| Formula | Case | Theory | Remark | Result |
|---|---|---|---|---|
| w-Zn0.67Mg0.33O with 4.17% Ge and 4.17% compensating vacancies on the cation sublattice | stress-free, one quasi-random Zn28Mg16Ge2O48 cell, uniform polarization reversal through the layered hexagonal structure | HSE06 on r2SCAN+rVV10 geometries | not checked against measurements | energy barrier for polarization reversal 40.8 meV per formula unit |
| Pca2₁ Hf0.75Zr0.25O2 with 3.12% Ba on cation sites, compensated by vacancies on 1.56% of O sites | stress-free, one quasi-random Hf23Zr8BaO63 cell, uniform polarization reversal with the polar and spacer layers swapping roles | GGA-PBEsol | not checked against measurements; another path to the same state is lower | energy barrier for polarization reversal 93.7 meV per formula unit |
| ZrO2 (polar orthorhombic, No. 29) doped with La and Nb on 6.25% and 6.25% of the cation sites respectively | (001) film at -2% biaxial strain, one quasi-random Zr28La2Nb2O64 cell, uniform polarization reversal through the tetragonal structure | DFT-LDA | not checked against measurements | energy barrier for polarization reversal 19.0 meV per formula unit; energy difference between the reversed and initial states at fixed dopant positions -6.9 meV per formula unit; half the switched polarization along c 58.0 μC/cm² |
| wz-BeO with a cation-site Zn concentration of 41.7% | stress-free, one quasi-random Be28Zn20O48 cell, lowest unconstrained path found for polarization reversal in 48 formula units | DFT-LDA | not checked against measurements | energy barrier for polarization reversal 54.2 meV per formula unit |
| polar orthorhombic (Pca21) ZrO2 with Ce on 12.5% of the cation sites | (001) film at 0% biaxial strain, one quasi-random Zr28Ce4O64 cell, uniform polarization reversal through the tetragonal structure | GGA-PBEsol | not checked against measurements | energy barrier for polarization reversal 23.6 meV per formula unit; energy difference between the reversed and initial states at fixed dopant positions 2.9 meV per formula unit; half the switched polarization along c 47.9 μC/cm² |
| Pca2₁ ZrO2:C (1.56% anion-site substitution, 1.56% of O sites vacant for charge compensation) | stress-free, Zr32CO62 cell, uniform polarization reversal through the tetragonal structure | r2SCAN+rVV10 | not checked against measurements | energy barrier for polarization reversal 17.1 meV per formula unit; energy difference between the reversed and initial states at fixed dopant positions -0.1 meV per formula unit; half the switched polarization along c 46.1 μC/cm² |
| ZrO2 (polar orthorhombic, No. 29) doped with Ba and Nb on 6.25% and 12.5% of the cation sites respectively | stress-free, one quasi-random Zr26Nb4Ba2O64 cell, uniform polarization reversal with oxygen crossing the cation planes, through Pbcm | r2SCAN meta-GGA | not checked against measurements | energy barrier for polarization reversal 83.1 meV per formula unit; energy difference between the reversed and initial states at fixed dopant positions 0.8 meV per formula unit; half the switched polarization along c 66.2 μC/cm² |
| polar orthorhombic (Pca21) Hf0.5Zr0.5O2 with Zn on 6.25% of the cation sites and W on 6.25% of the cation sites | stress-free, one quasi-random Hf14Zr14Zn2W2O64 cell, uniform polarization reversal through the tetragonal structure | DFT-LDA | not checked against measurements | energy barrier for polarization reversal 39.2 meV per formula unit; energy difference between the reversed and initial states at fixed dopant positions -3.8 meV per formula unit; half the switched polarization along c 55.6 μC/cm² |
| wurtzite GaN with Mg on 16.7% of the cation sites and Sn on 16.7% of the cation sites | stress-free, one quasi-random Ga32Mg8Sn8N48 cell, uniform polarization reversal through the layered hexagonal structure | DFT-LDA | not checked against measurements | energy barrier for polarization reversal 339.7 meV per formula unit; energy difference between the reversed and initial states at fixed dopant positions -1.6 meV per formula unit; half the switched polarization along c 128.4 μC/cm² |
| polar orthorhombic (Pca21) HfO2 with Gd on 6.25% of the cation sites and compensating vacancies on 1.56% of the O sites | (001) film at +3% biaxial strain, one quasi-random Hf30Gd2O63 cell, uniform polarization reversal with oxygen crossing the cation planes, through Pbcm | HSE06 on r2SCAN+rVV10 geometries | not checked against measurements | energy barrier for polarization reversal 207.8 meV per formula unit |
| Ca-Zr co-doped wurtzite GaN with 16.7% Ca and 16.7% Zr on the cation sites | (0001) film at 0% biaxial strain, one quasi-random Ga32Ca8Zr8N48 cell, lowest unconstrained path found for polarization reversal in 48 formula units | r2SCAN+rVV10 | not checked against measurements | energy barrier for polarization reversal 65.6 meV per formula unit |
| wurtzite AlN with Si on 6.25% of the cation sites and compensating vacancies on 2.08% of the cation sites | (0001) film at +2% biaxial strain, one quasi-random Al44Si3N48 cell, uniform polarization reversal through the layered hexagonal structure | GGA-PBEsol | not checked against measurements | energy barrier for polarization reversal 237.5 meV per formula unit; energy difference between the reversed and initial states at fixed dopant positions -0.3 meV per formula unit; half the switched polarization along c 125.8 μC/cm² |